DFT results

At the PBEsol level, a sheet of Hf2TiS2Se4 shows an EA of 5.4 eV.